## CaAl2ZrO6 in R3
GAM results
electron effective mass m*: 2.36 mₑ

## orthorhombic Sr2NiF6 in Cmce
DFT-PBEsol results
remark: doubtful
electron effective mass m*: 7.67 mₑ

## trigonal Ga4Al4TeSe7 in P3m1, -0.75% biaxial strain in the (0001) plane
rev-vdW-DF2 results
electron effective mass m*: 0.52 mₑ

## CdGaSbS in R3m
OFR2 results
remark: doubtful: the gap is so narrow that the bands may be inverted
electron effective mass m*: 0.06 mₑ

## monoclinic C20H8S2 in P2_1/c, at 1.5 GPa
HSE06+D3(BJ) results
remark: doubtful
electron effective mass m*: 5.42 mₑ

## monoclinic K2TaNbO6 in Cm
DFT-r2SCAN results
electron effective mass m*: 0.62 mₑ

## triclinic Mg3Zn3S5Se in P1, +2.4% uniaxial strain along [100], other dimensions held
DFT-PBEsol results
electron effective mass m*: 0.19 mₑ

## ZrP2O6H2 in P-3m1, +1.6% biaxial strain in the (0001) plane, other dimensions held
r²SCAN+D3(BJ) results
electron effective mass m*: 1.00 mₑ

## In2ScAlO6 in C2/m
DFT-r2SCAN results
electron effective mass m*: 0.33 mₑ

## Ca4Bi2O in I4/mmm, +1.2% shear strain between [001] and [100]
DFT-r2SCAN results
electron effective mass m*: 0.24 mₑ

## trigonal SiC in P3m1, +1% biaxial strain in the (11-20) plane
MGGAC results
electron effective mass m*: 0.36 mₑ
experiment: unstrained SiC (phase not stated): electron mass = 0.6 m_e

## monoclinic InNbO4 in P2/c
DFT-r2SCAN results
remark: doubtful
electron effective mass m*: 1.16 mₑ

## monoclinic C6Cl4O2 in P2_1/c
r²SCAN+D3(BJ) results
remark: doubtful
electron effective mass m*: 3.75 mₑ

## Zr2Pt2GaBi in I-42d, -1% biaxial strain in the (110) plane
DFT-HSE06 results
electron effective mass m*: 0.73 mₑ

## C6H4BrAsO2 in P1, at 2 GPa
r²SCAN+D3(BJ) results
electron effective mass m*: 1.27 mₑ

## trigonal Sr2SeI2 in P-3m1
r²SCAN+rVV10 results
electron effective mass m*: 0.55 mₑ

## trigonal LuAgMo2O8 in P-3m1, at 10 GPa
DFT-HSE06 results
electron effective mass m*: 1.65 mₑ

## hexagonal CsGdTe2 in P6_3/mmc
DFT-HSE06 results
electron effective mass m*: 0.43 mₑ

## W2Mo2Se3Te5 in P3m1, -3% biaxial strain in the (0001) plane
rSCAN results
electron effective mass m*: 0.47 mₑ

## Pb2B2SiO7 in P-421m, on the lattice of Ca2B2SiO7
DFT-PBEsol results
electron effective mass m*: 0.34 mₑ

## rhombohedral CH6BF4N3 in R3m, at 2 GPa
HISS results
electron effective mass m*: 1.91 mₑ

## monoclinic K2Li2HfS4 in C2/m, +3.38% shear strain between [010] and [001]
DFT-HSE06 results
remark: doubtful
electron effective mass m*: 0.54 mₑ

## trigonal Ga4Al4Te3SeS4 in P3m1, -1.5% uniaxial strain along [11-20]
r²SCAN+D3(BJ) results
electron effective mass m*: 0.49 mₑ

## Ag2HfCl6 in R-3
rev-vdW-DF2 results
electron effective mass m*: 1.28 mₑ

## rhombohedral CaAgTeCl in R-3m
HSE06+D3 results
electron effective mass m*: 0.26 mₑ

## orthorhombic BaSrPb2Zn2N4 in Amm2
DFT-r2SCAN results
electron effective mass m*: 0.25 mₑ

## Li2BeSnSe4 in I-4, at 1 GPa
SG4 results
remark: doubtful
electron effective mass m*: 0.29 mₑ

## monoclinic SrPb5Te6 in C2/m, +1.5% biaxial strain in the (001) plane
DFT-r2SCAN results
electron effective mass m*: 0.20 mₑ

## tetragonal BeMg3S4 in I-42m, on the lattice of BeCd3S4
HSE03 results
electron effective mass m*: 0.26 mₑ

## orthorhombic PbAu2SiS4 in I222
DFT-PBEsol results
remark: doubtful: it relaxed to a cell whose proportions differ from the given one's by over 8%
electron effective mass m*: 0.37 mₑ

## orthorhombic I
rev-vdW-DF2 results
electron effective mass m*: 0.76 mₑ

## Rh4BiP3S4 in P1, P1 order with 42% unlike pairs
DFT-PBEsol results
electron effective mass m*: 1.69 mₑ